barium fluoride (BaF<sub>2</sub>) (space group Fm-3m), cubic fluorite, shear plane (001), shear direction [110], all other σ<sub>ij</sub> = 0 | r2SCAN | relative change in shear-plane spacing at 1.4% shear strain 0.0 % | relative change in shear-plane spacing at 3.5% shear strain 0.0 % | relative change in shear-plane spacing at 7% shear strain 0.1 % | relative change in shear-plane spacing at 10.5% shear strain 0.2 % | relative change in shear-plane spacing at 14% shear strain 0.4 % | relative change in shear-plane spacing at 17.5% shear strain 0.7 %
boron nitride (BN) (space group P6<sub>3</sub>mc), wurtzite phase, under pure shear stress on the (0001) plane in the [1-100] direction | r2SCAN | relative change in shear-plane spacing at 21% shear strain 1.1 % | relative change in shear-plane spacing at 24.5% shear strain 1.4 %
hafnium diboride (HfB<sub>2</sub>) (space group P6/mmm), AlB<sub>2</sub> prototype, fully relaxed shear in the (0001)[2-1-10] slip system | r2SCAN | relative change in shear-plane spacing at 21% shear strain 5.7 % | relative change in shear-plane spacing at 24.5% shear strain 7.5 % | relative change in shear-plane spacing at 28% shear strain 9.4 % | relative change in shear-plane spacing at 31.5% shear strain 11.4 % | relative change in shear-plane spacing at 35% shear strain 13.3 %
nickel (Ni) (space group Fm-3m), pure shear stress on the (001) plane in the [110] direction | PBEsol | relative change in shear-plane spacing at 1.4% shear strain 0.1 % | relative change in shear-plane spacing at 3.5% shear strain 0.3 % | relative change in shear-plane spacing at 7% shear strain 1.1 % | relative change in shear-plane spacing at 10.5% shear strain 2.3 % | relative change in shear-plane spacing at 14% shear strain 3.7 %